DFT results

Formula	System	Method	Remark	¹¹⁵In C_Q [MHz]
amorphous InGaZnO4 (cooled at 3 K/ps)	In atom (bonded to 5 O; 3.72 Å from the defect) at an O vacancy (charge 0; the missing O was bonded to 1 In and 2 Ga; nearest metals Ga at 1.5 Å, Ga at 1.7 Å, In at 2.4 Å, In at 3.2 Å and Ga at 3.6 Å)	LAK on r2SCAN geometries	such values missed their lab check, which had only other elements; a learned potential made the glass; the sign means little, as η is near 1	236